Computed values

Formula & Symmetry & Functional & Result \\
\hline
orthorhombic MgAg$_2$F$_4$ & #65 & r²SCAN with spin–orbit coupling & electronic band gap at the r2SCAN+SOC level 1.46 eV \\
rhombohedral copper indium disulfide & #160 & r2SCAN & 3d orbital population per Cu atom (occupied states) 9.7; centre of gravity of the occupied Cu 3d states with respect to the top of the valence band -2.27 eV; 5s orbital population per In atom (occupied states) 1.0; centre of gravity of the occupied In 5s states with respect to the top of the valence band -6.90 eV; 5p orbital population per In atom (occupied states) 1.6; 3p orbital population per S atom (occupied states) 4.8 \\
monoclinic Rh$_3$Ru$_2$La$_8$ & #12 & r2SCAN & 4d orbital population per Rh atom (occupied states) 8.4; occupied Rh 4d band centre relative to E$_F$ -2.62 eV \\
trigonal Ta$_4$Eu$_5$O$_{15}$ & #164 & r2SCAN & 5d orbital population per Eu atom (occupied states) 0.8; occupied Eu 5d band centre relative to E$_F$ -6.05 eV; 4f orbital population per Eu atom (occupied states) 6.8; occupied Eu 4f band centre relative to E$_F$ -0.21 eV; 5d orbital population per Ta atom (occupied states) 2.4; occupied Ta 5d band centre relative to E$_F$ -7.14 eV \\
tetragonal AlZnYCa & #99 & r2SCAN & unscreened plasma energy of the conduction electrons 3.97 eV; minimum Drude plasma frequency over polarization directions 3.67 eV; first (lowest) plasmon energy 12.50 eV; total solar absorptance of an opaque surface 43 %; light transmittance τ$_v$ of a 10 nm layer 23 %; width of the hyperbolic region 0.00 eV \\
monoclinic UTl$_2$F$_7$ & #15 & r²SCAN+U & absolute local spin moment on U including SOC 0.79 μ_B \\
monoclinic Ga$_4$InAg$_8$ & #12 & r2SCAN & Bader partial charge averaged over Ag sites -0.12 e; Bader partial charge averaged over In sites 0.32 e; Bader partial charge averaged over Ga sites 0.17 e \\
BaIr4In12 & Im-3m & r2SCAN & G 24.4 GPa; Young's modulus E 64.9 GPa; Poisson's ratio σ 0.33; mass density 6.96 g/cm3; bulk modulus −V(∂P/∂V) 63.5 GPa; elastic anisotropy index Aᵁ 14 \\
orthorhombic PdCs$_2$Se$_2$ & #71 & r²SCAN+rVV10 & conduction-band density-of-states effective mass 3.8 mₑ; 300 K effective density of conduction-band states N$_C$ 1.8e+20 per cm³; spacing of the two lowest CBs 1.94 eV; valence-band hole effective mass 1.2 mₑ; effective hole mass for density of states calculations 1.2 mₑ; N$_v$ at 300 K 3.4e+19 per cm³ \\
C6H8FeN8O2S2 & C2/c & r²SCAN+rVV10 & minimum oxygen–hydrogen bond distance d$_{min}$ 0.97 Å; minimum carbon–hydrogen bond distance d$_{min}$ 1.08 Å; minimum carbon–nitrogen bond distance d$_{min}$ 1.18 Å; minimum carbon–sulfur bond distance d$_{min}$ 1.62 Å; minimum iron–nitrogen bond distance d$_{min}$ 2.04 Å \\
monoclinic PdLiF$_4$ & #14 & r2SCAN & ⟨V$_{Bader}$⟩(Li) 3.0 Å3; ⟨V$_{Bader}$⟩(Pd) 12.2 Å3; ⟨V$_{Bader}$⟩(F) 13.6 Å3 \\
monoclinic Na$_3$ReO$_6$H$_2$ & #11 & r2SCAN & ⟨V$_{Bader}$⟩(Na) 8.6 Å3; ⟨V$_{Bader}$⟩(Re) 9.1 Å3; ⟨V$_{Bader}$⟩(O) 16.4 Å3; ⟨V$_{Bader}$⟩(H) 2.3 Å3 \\
monoclinic MnWY$_2$Si$_2$C & #8 & r2SCAN & G 73.8 GPa; Young's modulus E 184 GPa; Poisson's ratio σ 0.25; mass density 6.79 g/cm3; bulk modulus −V(∂P/∂V) 120 GPa; elastic anisotropy index Aᵁ 0.73 \\
BaMgZnS3 & Cmcm & r²SCAN shifted to the HSE06 gap & E$_{onset}$ (direct absorption, α = 1/μm) 3.95 eV; computed excess of the optical onset over the energy gap 0.78 eV; E$_{onset}$ (direct absorption, α = 10/μm) 4.72 eV; direct absorption coefficient at 589 nm 0.00 per μm; photovoltaic efficiency limit of a 0.5 μm film from direct optical transitions 0.3 % \\
monoclinic C$_5$H$_8$S$_2$ & #14 & r²SCAN+rVV10 & ⟨V$_{Bader}$⟩(C) 8.7 Å3; ⟨V$_{Bader}$⟩(H) 6.2 Å3; ⟨V$_{Bader}$⟩(S) 25.8 Å3 \\
monoclinic Cd$_2$Rb$_2$Te$_2$Se & #12 & r²SCAN+rVV10 & hole effective mass along [010] 0.39 mₑ; m$_h$* (18° from c*) 2.6 mₑ; effective mass of holes at 18° to the a-axis 20 mₑ \\